Simulation summary

r2SCAN meta-GGA gives BNGS (Ba<sub>3</sub>Ga<sub>3</sub>NbSi<sub>2</sub>O<sub>14</sub>) in P321 a formation energy from the elements of -2.9 eV/atom.
HSE06 hybrid DFT gives Sr<sub>2</sub>ZnTe<sub>3</sub> in Pnma a calculated direct band gap of 2.16 eV, a calculated band gap with SOC of 1.91 eV and a calculated direct band gap with SOC of 1.91 eV.